Mo5Al2 (R-3m) was studied in SevenNet-0 (machine-learned potential), where its V/N equals 16 Å^3/atom.